compound  space group  case  theory  remark  result
WSi$_2$  I4/mmm  chlorine trapped by the tungsten vacancy, Cl in 5-fold Si coordination  r2SCAN  -  net Bader charge of chlorine -1.04 e; Cl Bader volume 15.9 Å3
bare monoclinic-phase ZrO$_2$ (001) substrate  -  Cl atom (bonded to 2 Zr of the surface) of reacted SiMe3Cl (split into C3H9Si (on O) and Cl (on Zr)), adsorbate coverage of 0.93 per nm²  r²SCAN on r²SCAN+rVV10 geometries  the surface is metastable, as it has a lower form; other products may be lower  initial-state Bader charge of Cl (no core hole) -0.70 e; QTAIM charge of Cl in the presence of the core hole, including the hole's charge 0.03 e; Bader electron gain ΔN of the adsorbate in response to core ionization (overestimates the transferred charge) 0.23
hydroxylated hexagonal La$_2$O$_3$(0001) with a surface OH concentration of 10.0 × 10¹⁴ cm⁻²  -  Cl atom (bonded to Hf, and to 2 La of the surface) of intact adsorbed HfCl4, adsorbate coverage of 0.83 per nm²  r²SCAN on r²SCAN+rVV10 geometries  one of several forms of this termination; the surface is metastable, as it has a lower form; a bond of the surface opens  initial-state Bader charge of Cl (no core hole) -0.74 e
additional Cl atom in a-Ta$_{50}$Si$_{20}$N$_{30}$  -  in one cell, at the highest saddle of the easiest endless path, with nearby atoms Ta 2.24, Si 2.40, Ta 2.41, N 2.51, Ta 2.54 Å away  r2SCAN  a learned potential made the glass  Bader effective charge of Cl -0.92 e; approximate partial volume of Cl 21.1 Å3; max. displacement u$_{max}$ of the host atoms (reached by Ta) 0.60 Å